DFT results

Stillinger-Weber (force field) predicts that trigonal Se$_5$TeZn$_6$ (P3m1, no. 156) has a volume of 24 Å³/atom.
r2SCAN-L gives tetragonal NiPtSi (P4/nmm, no. 129) a volume of 13 Å³/atom.
DFT (PBEsol) predicts that trigonal CuSScSe (P3m1, no. 156) has a volume of 19 Å³/atom.
PET-OMat-S (machine-learned potential) gives ScZn2Ga (P4/mmm) a volume of 17 Å³/atom.